| Compound | Case | Method | Remark | Result |
|---|---|---|---|---|
| interstitial H near the interface of Al2O3 on 4H-SiC(0001) | 2.5 Å into the 4H-SiC from interface 2, the C face, (000-1), of 4H-SiC against Al2O3, bonded to 1 C + 1 Si at charge +1, bonded to 1 C at charge -1 | HISS | one site in one model; the same calculation in HSE06 missed its lab check | transition level above valence band of 4H-SiC (+1/-1) 2.24 eV |
| O on C's site near the interface of nitrided SiO2 on the polar faces of 4H-SiC | Si-face 4H-SiC(0001)/nitrided SiO$_2$ interface 1, 6.8 Å on the 4H-SiC side | TASK | one site in one model; the same calculation in HSE06 missed its lab check | transition level above valence band of 4H-SiC (+2/+1) 1.86 eV; transition level above valence band of 4H-SiC (+1/0) 2.03 eV |